At the r²SCAN+rVV10 level, the band of the antisymmetric Ru-C stretch of CH bonded to two C and Ru (one mode per cell) at the reacting site after the step O-H* + Ru(EtCp)(dmpd) → O-Ru(EtCp)* + Hdmpd (dmpd = 2,4-dimethylpentadienyl) on α-cristobalite SiO2(101) with a single-silanol density of 4.9 nm⁻² (A_cell = 1.6 nm²) (remark: the product may have lower forms) shows a d_avg of the bonds involved in the stretching mode of 2.095 angstrom, a bond-parallel Cartesian force constant k_∥ between the two bonded atoms of 9.5 eV/Å² and a band composition (share of the assigned motion) of 51 %.

At the rev-vdW-DF2 level, the band of the antisymmetric W-F stretch of F bonded to W (one mode per cell) at the reacting site before the step WF4* → WF3* + F* (earlier: WF6 dissociates at its bond to F, then the fragment gives F to the face) on bare Ru(0001) (1.0 nm² cell) shows a d_avg of the bonds involved in the stretching mode of 1.858 angstrom.

At the r²SCAN+rVV10 level, the band of the Si-Cl stretch of Cl bonded to Si (2 modes per cell) at the reacting site after the step SiH2Cl2(g) → SiH2Cl* + Cl* (at two neighbouring top atoms (bare Si and bare Si)) on otherwise H-terminated Si(111) (A_cell = 1.2 nm²) (remark: the product may have lower forms) shows a d_avg of the bonds involved in the stretching mode of 2.074 angstrom and a bond-parallel Cartesian force constant k_∥ between the two bonded atoms of 13.7 eV/Å².